First-principles data

tetragonal zirconium oxide, substitutional Ag impurity at the Zr site (Ag<sub>Zr</sub>); HSE06; emission FWHM at 300 K for electron capture in charge state -2 0.70 eV
GaAl7N8 (space group Cm), Mg on Ga's site, an ordered alloy; HSE06 (remark: not checked against measurements); emission FWHM at 300 K for electron capture in charge state 0 0.56 eV
wurtzite gallium mononitride, substitutional Pd impurity at the Ga site (Pd<sub>Ga</sub>); DD-RSH-CAM; emission FWHM at 300 K for hole capture in charge state -1 0.47 eV
α-AlF3 (space group R-3c), W on Al's site; HSE06; emission FWHM at 300 K for hole capture in charge state 0 0.83 eV
dysprosium(III) oxide (Dy<sub>2</sub>O<sub>3</sub>) (space group Ia-3, cubic), W interstitial defect (W<sub>i</sub>); HSE06 (remark: a lower state may be missing; this method missed its lab check on levels); emission FWHM at 300 K for hole capture in charge state +2 0.58 eV
h-boron nitride (space group P6<sub>3</sub>/mmc, hexagonal), Fe interstitial defect (Fe<sub>i</sub>); DD-RSH-CAM (remark: a lower state may be missing; this method missed its lab check on levels); emission FWHM at 300 K for electron capture in charge state +2 0.59 eV
sinoite (disilicon dinitride oxide), substitutional Cu impurity at the Si site (Cu<sub>Si</sub>); HSE06 (remark: this method missed its lab check on levels); emission FWHM at 300 K for electron capture in charge state -1 0.66 eV
zincblende aluminium arsenide (space group F-43m, cubic), substitutional Si impurity at the As site (Si<sub>As</sub>); DD-RSH-CAM (remark: this method missed its lab check on levels); emission FWHM at 300 K for electron capture in charge state 0 0.31 eV